Simulation summary

Task: estimate the HSE06 on r2SCAN geometries result for an In atom (bonded to 6 O at 2.12 to 2.21 Å) in a-InGaZnO4 (defect-free, melt-quenched sample 8) (remark: such values missed their lab check, which had only other elements; a learned potential made the glass).
Answer: quadrupole coupling C_Q of ¹¹⁵In 134 MHz